DFT results

We ran r2SCAN+rVV10 on Al3As2N (Cmc21) and found that its ΔH_mix relative to AlN (P63mc) and AlAs (P63mc) is 146.8 meV/atom.